With DFT (r2SCAN), we obtain for monoclinic Ta$_{8}$VGa$_{2}$ in #12 an ε$_{1}$ at 633 nm of 0.25 and an imaginary part of the dielectric constant at a wavelength of 633 nm of 26.
With DFT (r2SCAN), we obtain for triclinic Au$_{4}$Ge$_{2}$Bi$_{3}$ in #2 an ε$_{1}$ at 633 nm of -17 and an imaginary part of the dielectric constant at a wavelength of 633 nm of 30.
Calculations on CaNi4Sn2 in I4/mcm with DFT (r2SCAN) yield an ε$_{1}$ at 633 nm of -1.5 and an imaginary part of the dielectric constant at a wavelength of 633 nm of 9.2.
With DFT (r2SCAN), we obtain for orthorhombic In$_{8}$SnBi$_{2}$ in #71 an ε$_{1}$ at 633 nm of -32 and an imaginary part of the dielectric constant at a wavelength of 633 nm of 24.
With DFT (r2SCAN), we obtain for orthorhombic NbIrZn$_{2}$ in #59 an ε$_{1}$ at 633 nm of 6.6 and an imaginary part of the dielectric constant at a wavelength of 633 nm of 27.
With DFT (r2SCAN), we obtain for Ba2Sr3Zn2 in Cmmm an ε$_{1}$ at 633 nm of -6.7 and an imaginary part of the dielectric constant at a wavelength of 633 nm of 7.7.
With DFT (r2SCAN), we obtain for Y4GeAs3 in Pm-3m an ε$_{1}$ at 633 nm of 4.3 and an imaginary part of the dielectric constant at a wavelength of 633 nm of 8.0.
With DFT (r2SCAN), we obtain for orthorhombic LaIrIn$_{4}$ in #63 an ε$_{1}$ at 633 nm of -4.5 and an imaginary part of the dielectric constant at a wavelength of 633 nm of 20.
Calculations on Zn2GaAl9 in P4/mmm with DFT (r2SCAN) yield an ε$_{1}$ at 633 nm of -51 and an imaginary part of the dielectric constant at a wavelength of 633 nm of 43.
Calculations on orthorhombic Y$_{2}$HfNiCu$_{2}$Al$_{3}$ in #38 with DFT (r2SCAN) yield an ε$_{1}$ at 633 nm of 0.62 and an imaginary part of the dielectric constant at a wavelength of 633 nm of 19.
Calculations on orthorhombic MgRhZn$_{4}$ in #51 with DFT (r2SCAN) yield an ε$_{1}$ at 633 nm of -7.8 and an imaginary part of the dielectric constant at a wavelength of 633 nm of 15.
Calculations on hexagonal La$_{2}$Co$_{2}$Br in #187 with DFT (r2SCAN) yield an ε$_{1}$ at 633 nm of 10 and an imaginary part of the dielectric constant at a wavelength of 633 nm of 16.
Calculations on Hf2ZrRhAu2Al3 in Amm2 with DFT (r2SCAN) yield an ε$_{1}$ at 633 nm of 1.1 and an imaginary part of the dielectric constant at a wavelength of 633 nm of 20.
With DFT (r2SCAN), we obtain for MgPdSi in P21/c an ε$_{1}$ at 633 nm of -1.8 and an imaginary part of the dielectric constant at a wavelength of 633 nm of 16.
With r2SCAN+rVV10, we obtain for cubic PdZr$_{6}$Cl$_{15}$ in #229 an ε$_{1}$ at 633 nm of 3.4 and an imaginary part of the dielectric constant at a wavelength of 633 nm of 2.4.
With DFT (r2SCAN), we obtain for tetragonal Sr$_{2}$Pt$_{4}$BiAs$_{3}$ in #115 an ε$_{1}$ at 633 nm of -2.7 and an imaginary part of the dielectric constant at a wavelength of 633 nm of 12.
Calculations on tetragonal Mg$_{4}$ZnIn$_{4}$ in #139 with DFT (r2SCAN) yield an ε$_{1}$ at 633 nm of -39 and an imaginary part of the dielectric constant at a wavelength of 633 nm of 21.
With DFT (r2SCAN), we obtain for hexagonal Y$_{6}$RuGa$_{2}$ in #189 an ε$_{1}$ at 633 nm of 0.46 and an imaginary part of the dielectric constant at a wavelength of 633 nm of 13.
With DFT (r2SCAN), we obtain for tetragonal Zr$_{2}$TiPdN in #123 an ε$_{1}$ at 633 nm of 1.0 and an imaginary part of the dielectric constant at a wavelength of 633 nm of 17.
Calculations on tetragonal Ta$_{5}$WMo$_{4}$ in #123 with DFT (r2SCAN) yield an ε$_{1}$ at 633 nm of -2.9 and an imaginary part of the dielectric constant at a wavelength of 633 nm of 16.
Calculations on ZnAl4 in R-3m with DFT (r2SCAN) yield an ε$_{1}$ at 633 nm of -50 and an imaginary part of the dielectric constant at a wavelength of 633 nm of 36.
Calculations on tetragonal CaReN$_{2}$ in #123 with DFT (r2SCAN) yield an ε$_{1}$ at 633 nm of 1.8 and an imaginary part of the dielectric constant at a wavelength of 633 nm of 14.
Calculations on tetragonal ZrNiZn$_{5}$ in #123 with DFT (r2SCAN) yield an ε$_{1}$ at 633 nm of -1.0 and an imaginary part of the dielectric constant at a wavelength of 633 nm of 12.
Calculations on tetragonal Ti$_{3}$CrMn$_{4}$ in #123 with DFT (r2SCAN) yield an ε$_{1}$ at 633 nm of 0.69 and an imaginary part of the dielectric constant at a wavelength of 633 nm of 14.